Calculated properties

One H2O molecule in B/P co-doped amorphous silica (3 B and 2 P per 14 Si, Si28B6P4O75 supercell) (at rest in the lowest-energy site of one cell, centered 1.99 Å from the nearest atom of the pristine glass, shortest contact H–O 1.54 Å) was studied in r²SCAN+rVV10 (remark: the glass is a bond-switching model), where its harmonic wavenumber of the guest with the glass held still (7th highest mode) equals 490 cm-1, its harmonic wavenumber of the guest with the glass held still (8th highest mode) equals 310 cm-1 and its harmonic wavenumber of the guest with the glass held still (9th highest mode) equals 300 cm-1.